First-principles data

compound	symmetry	theory	result
AmRbTe4	P4/nbm, tetragonal	r²SCAN+rVV10	V/N 35.9 Å3/atom
C5H7N3OS	P-1	r²SCAN+rVV10	effective electron mass at 8° to the c direction 3.1 m0; electron effective mass at 11° from the normal to the bc plane 14 m0; m_e* at 10° from b 28 m0
LaCa2Si6	P6/mmm, hexagonal	DFT-r2SCAN	hyperbolic bandwidth 0.00 eV; average interband contribution to Im(ε) in the 800–2500 nm range 46
CsCaBiO3	P21/m	r²SCAN+rVV10 shifted to the HSE06 gap	refractive index (589 nm, 19° from c) 1.92; 589 nm refractive index along an indicatrix axis inclined at 25° to a 1.96; index of refraction for b-polarized light (589 nm) 2.16
InIr2Y4Ge4	C2/m, monoclinic	DFT-r2SCAN	real relative permittivity (n² − k²) at 633 nm 6.5; Im(ε) at 633 nm 19
ZnC	P-3m1, trigonal	r²SCAN+rVV10	shear elastic modulus 57.8 GPa; E 143 GPa; Poisson's ratio σ 0.23; theoretical density 5.05 g cm⁻³; K 31.9 GPa; universal elastic anisotropy index 69
RuYAsO	P4/nmm, tetragonal	DFT-r2SCAN	reflectivity (450 nm) 40 %; reflectivity (550 nm) 48 %; reflectivity (633 nm) 44 %; reflectivity (650 nm) 43 %
RbAgPS3	C2/m	r²SCAN+rVV10	calculated band gap 2.02 eV